Q: What does ωB97M-V//ωB97X-D3(BJ) give for the gas-phase dissociation V(OMe)4⁻ → V(OMe)3 + OCH3⁻ (remark: not checked against measurements)?
A: The dissociation energy at 0 K is 3.31 eV.

Task: estimate the PBEsol result for TiPdGe [P-62m] (DFT-r2SCAN optimised crystal structure).
Answer: ballistic conductance per area (across the (0001) plane) 0.187 ×10¹⁵ S/m², ballistic conductance per area (across the (10-10) plane) 0.137 ×10¹⁵ S/m², ballistic conductance per area (across the (11-20) plane) 0.140 ×10¹⁵ S/m² and ballistic conductance per area (across the (10-11) plane) 0.179 ×10¹⁵ S/m²